Q: What does r2SCAN meta-GGA give for Ga₂Pt₄ZrSc in P6̄m2, No. 187?
A: The unscreened Drude plasma frequency ħω_p is 4.50 eV, the minimum unscreened plasma energy over polarizations is 2.94 eV, the energy of the lowest-lying plasmon is 13.95 eV, the solar absorptance at zero transmittance is 47 %, the visible light transmission (VLT) through a 10 nm film is 35 % and the hyperbolic bandwidth is 0.00 eV.

Q: What does r2SCAN meta-GGA give for Mg2Ni5GeB2 in P4/mbm?
A: The ε_2^inter(3 eV) is 8.8 and the ε_2^inter(5 eV) is 9.8.

Q: What does r2SCAN meta-GGA give for AlGa₄Zn₃Ba₂ in P4̄m2, No. 115?
A: The wavelength of the dip in R(λ) is 720 nm and the reflectivity at the dip wavelength is 51 %.

Task: estimate the r2SCAN meta-GGA result for NiAcH₄ in P2₁/m, No. 11.
Answer: density of states at the Fermi level with spin-orbit coupling 0.13 per eV per atom

Task: estimate the r2SCAN meta-GGA result for Ni₃Co₁₃ in Amm2, No. 38.
Answer: average Bader volume of Co 10.6 Å³ and average Bader volume of Ni 10.8 Å³

Q: What does r2SCAN meta-GGA give for SnZrCo₂ in P6₃/mmc, No. 194?
A: The Co 3d contribution to N(E_F) in states per eV per Co atom is 0.52, the Zr 4d contribution to N(E_F) in states per eV per Zr atom is 0.50, the Sn 5s contribution to N(E_F) in states per eV per Sn atom is 0.007 and the Sn 5p contribution to N(E_F) in states per eV per Sn atom is 0.25.

Q: What does r2SCAN meta-GGA give for Cs2TiO(P2O7) in P212121?
A: The electron effective mass m_e* along the b direction is 7.6 m₀ and the electron effective mass along the a axis is 9.5 m₀.

Task: estimate the r2SCAN meta-GGA result for Ni₂YSb in P6₃/mmc, No. 194.
Answer: average Bader volume of Y 14.7 Å³, average Bader volume of Ni 15.8 Å³ and average Bader volume of Sb 23.6 Å³